DFT results

triclinic Ag9Si2O8(NO3) (P1) was studied in TASK, where its calculated energy difference ΔEg between the smallest direct and fundamental band gaps in TASK equals 0.11 eV.

orthorhombic CaPdPb (Pnma) was studied in r2SCAN meta-GGA, where its elastic shear modulus equals 20 GPa and its tensile modulus equals 55 GPa.

Within r2SCAN meta-GGA, tetragonal Ra3Tm2O6 (I4/mmm) is found to have a formation energy from the elements of -3.2 eV per atom.

Li on Be's site in Be2SnGeAs4 (I-4) was studied in the study of a defect (r²SCAN, against HSE06's band edges), where its defect formation energy E_f (EF at midgap, most favorable chemical potentials) equals 0.39 eV.